Q: What does CCSD(T)//ωB97X-D3(BJ) give for the dissociation of an isolated SnF4(OH2) molecule into SnF3(OH2) and F⁻ upon capture of a free electron (remark: not checked against measurements)?
A: The thermochemical threshold energy at 0 K is 1.53 eV.

Task: estimate the PBE0-D3(BJ)//ωB97X-D3(BJ) result for the gas-phase dissociative ionization e⁻ + Ru(NMe2)2 → Ru(NMe2) + NMe2⁺ (rearranged) + 2 e⁻ (remark: not checked against measurements).
Answer: thermochemical threshold energy at 0 K 8.70 eV

Q: What does PBE0-D3(BJ)//ωB97X-D3(BJ) give for the gas-phase ion-pair formation e⁻ + In(NH2)(NHtBu)2 → In(NH2)(NHtBu)⁻ + NHtBu⁺ (rearranged) + e⁻ (remark: not checked against measurements)?
A: The thermochemical threshold energy at 0 K is 5.80 eV.

Task: estimate the B2GP-PLYP-D3(BJ)//ωB97X-D3(BJ) result for the gas-phase ion-pair formation e⁻ + VCl3(NHtBu) → VCl2(NHtBu)⁺ + Cl⁻ + e⁻ (remark: not checked against measurements; spin-contaminated).
Answer: thermochemical threshold energy at 0 K 7.68 eV

Q: What does CCSD(T)//ωB97X-D3(BJ) give for the gas-phase ion-pair formation e⁻ + Ge(NMe2)2 → Ge(NMe2)⁻ + NMe2⁺ (rearranged) + e⁻ (remark: not checked against measurements; a ground state's spin is unsure)?
A: The thermochemical threshold energy at 0 K is 8.39 eV.

Task: estimate the r2SCAN-D4//ωB97X-D3(BJ) result for the gas-phase dissociative electron attachment e⁻ + NbCl5(SMe2) → NbCl4(SMe2)⁻ + Cl (remark: not checked against measurements).
Answer: thermochemical threshold energy at 0 K 0.88 eV

Q: What does CCSD(T)//ωB97X-D3(BJ) give for the process e⁻ + Mo(C2H4)(CO)3 → Mo(CO)3⁻ + C2H4 (DEA, gas phase) (remark: not checked against measurements)?
A: The thermochemical threshold energy at 0 K is -0.10 eV.

Q: What does B2GP-PLYP-D3(BJ)//ωB97X-D3(BJ) give for the gas-phase ion-pair formation e⁻ + VCp(OH) → VCp⁺ + OH⁻ + e⁻ (remark: not checked against measurements)?
A: The thermochemical threshold energy at 0 K is 9.33 eV.

Task: estimate the r2SCAN-D4//ωB97X-D3(BJ) result for the gas-phase dissociative electron attachment e⁻ + La(SiMe3)Cl2 → La(SiMe3)Cl⁻ + Cl (remark: not checked against measurements).
Answer: thermochemical threshold energy at 0 K 4.33 eV

Q: What does r2SCAN-D4//ωB97X-D3(BJ) give for the gas-phase dissociative ionization e⁻ + CoCp(C2Me2)(CO) → CoCp(CO) + MeC≡CMe⁺ + 2 e⁻ (C2Me2: 2-butyne) (remark: not checked against measurements; the double hybrid and the other functionals disagree)?
A: The thermochemical threshold energy at 0 K is 10.29 eV.

Task: estimate the PBE0-D3(BJ)//ωB97X-D3(BJ) result for the gas-phase dissociative electron attachment e⁻ + Sc(NH2)(OEt)2 → Sc(OEt)2⁻ + NH2 (remark: not checked against measurements).
Answer: thermochemical threshold energy at 0 K 3.53 eV

Task: estimate the r2SCAN-D4//ωB97X-D3(BJ) result for the gas-phase ion-pair formation e⁻ + S(OH)(OtBu) → S(OH)⁻ + OtBu⁺ (rearranged) + e⁻ (remark: not checked against measurements).
Answer: thermochemical threshold energy at 0 K 7.10 eV

Q: What does B2GP-PLYP-D3(BJ)//ωB97X-D3(BJ) give for the gas-phase dissociative ionization e⁻ + WCl5(NMe3) → WCl4(NMe3)⁺ + Cl + 2 e⁻ (remark: not checked against measurements)?
A: The thermochemical threshold energy at 0 K is 9.89 eV.

Task: estimate the PBE0-D3(BJ)//ωB97X-D3(BJ) result for the gas-phase ion-pair formation e⁻ + Mg(EtCp)(OH) → Mg(EtCp)⁺ + OH⁻ + e⁻ (remark: not checked against measurements).
Answer: thermochemical threshold energy at 0 K 9.31 eV

Task: estimate the PBE0-D3(BJ)//ωB97X-D3(BJ) result for the gas-phase dissociative ionization e⁻ + Te(NH2)(OtBu) → Te(OtBu)⁺ + NH2 + 2 e⁻ (remark: not checked against measurements).
Answer: thermochemical threshold energy at 0 K 10.23 eV

Q: What does CCSD(T)//ωB97X-D3(BJ) give for the gas-phase dissociative electron attachment e⁻ + GaCpMe2 → GaCpMe + CH3⁻ (remark: not checked against measurements)?
A: The thermochemical threshold energy at 0 K is 3.10 eV.

Q: What does PBE0-D3(BJ)//ωB97X-D3(BJ) give for the gas-phase dissociative ionization e⁻ + Ir(iPr-amd)(C2H4) → Ir(iPr-amd) + C2H4⁺ + 2 e⁻ (iPr-amd: N,N'-diisopropylacetamidinato) (remark: not checked against measurements)?
A: The thermochemical threshold energy at 0 K is 12.90 eV.

Q: What does ωB97M-V//ωB97X-D3(BJ) give for the gas-phase ion-pair formation e⁻ + SeH(SMe) → SeH⁻ + SMe⁺ (rearranged) + e⁻ (remark: not checked against measurements)?
A: The thermochemical threshold energy at 0 K is 8.08 eV.

Task: estimate the B2GP-PLYP-D3(BJ)//ωB97X-D3(BJ) result for the gas-phase dissociative ionization e⁻ + BMe3(SMe2) → BMe2(SMe2) + CH3⁺ + 2 e⁻ (remark: not checked against measurements).
Answer: thermochemical threshold energy at 0 K 13.48 eV

Task: estimate the r2SCAN-D4//ωB97X-D3(BJ) result for the gas-phase dissociative ionization e⁻ + Zr(OMe)4(NCMe) → Zr(OMe)3(NCMe)⁺ + OCH3 + 2 e⁻ (NCMe: acetonitrile) (remark: not checked against measurements).
Answer: thermochemical threshold energy at 0 K 8.55 eV

Task: estimate the B2GP-PLYP-D3(BJ)//ωB97X-D3(BJ) result for the gas-phase dissociative electron attachment e⁻ + WCl5(NMe3) → WCl4(NMe3)⁻ + Cl (remark: not checked against measurements).
Answer: thermochemical threshold energy at 0 K 0.84 eV

Q: What does PBE0-D3(BJ)//ωB97X-D3(BJ) give for the gas-phase dissociative ionization e⁻ + AsMe2(OtBu) → AsMe(OtBu)⁺ + CH3 + 2 e⁻ (remark: not checked against measurements)?
A: The thermochemical threshold energy at 0 K is 9.65 eV.

Q: What does CCSD(T)//ωB97X-D3(BJ) give for the gas-phase dissociative electron attachment e⁻ + NbCl4(SMe) → NbCl4 + SMe⁻ (remark: not checked against measurements; some of this molecule's thresholds have a large triples correction)?
A: The thermochemical threshold energy at 0 K is 0.36 eV.

Q: What does ωB97M-V//ωB97X-D3(BJ) give for the gas-phase dissociative ionization e⁻ + As(NH2)(OtBu)2 → As(OtBu)2⁺ + NH2 + 2 e⁻ (remark: not checked against measurements)?
A: The thermochemical threshold energy at 0 K is 9.47 eV.

Task: estimate the PBE0-D3(BJ)//ωB97X-D3(BJ) result for the gas-phase dissociative electron attachment e⁻ + SbCl2(OiPr) → SbCl2 + OiPr⁻ (remark: not checked against measurements).
Answer: thermochemical threshold energy at 0 K 1.41 eV

Q: What does PBE0-D3(BJ)//ωB97X-D3(BJ) give for the gas-phase dissociative electron attachment e⁻ + BCpMe2 → BMe2⁻ + Cp (remark: not checked against measurements)?
A: The thermochemical threshold energy at 0 K is 3.65 eV.

Q: What does PBE0-D3(BJ)//ωB97X-D3(BJ) give for the gas-phase dissociative ionization e⁻ + Zr(OMe)4(NHMe2) → Zr(OMe)4⁺ + HNMe2 + 2 e⁻ (remark: not checked against measurements)?
A: The thermochemical threshold energy at 0 K is 9.47 eV.

Q: What does CCSD(T)//ωB97X-D3(BJ) give for the gas-phase dissociative ionization e⁻ + SiEt(OMe)3 → Si(OMe)3⁺ + C2H5 + 2 e⁻ (remark: not checked against measurements)?
A: The thermochemical threshold energy at 0 K is 10.02 eV.

Task: estimate the CCSD(T)//ωB97X-D3(BJ) result for the ionizing electron–Nb(SH)5 collision in the gas phase that yields the Nb(SH)4 cation, a neutral SH fragment and 2 free electrons (remark: not checked against measurements).
Answer: thermochemical threshold energy at 0 K 9.35 eV

Q: What does PBE0-D3(BJ)//ωB97X-D3(BJ) give for the gas-phase dissociative ionization e⁻ + V(vinyl)4 → V(vinyl)3⁺ (rearranged) + C2H3 + 2 e⁻ (remark: not checked against measurements)?
A: The thermochemical threshold energy at 0 K is 8.65 eV.

Task: estimate the B2GP-PLYP-D3(BJ)//ωB97X-D3(BJ) result for the gas-phase ion-pair formation e⁻ + SiMe3(NMe2) → SiMe3⁻ + NMe2⁺ (rearranged) + e⁻ (remark: not checked against measurements).
Answer: thermochemical threshold energy at 0 K 9.00 eV

Q: What does ωB97M-V//ωB97X-D3(BJ) give for the gas-phase ion-pair formation e⁻ + SbH(iPr)2 → Sb(iPr)2⁺ + H⁻ + e⁻ (remark: not checked against measurements)?
A: The thermochemical threshold energy at 0 K is 9.12 eV.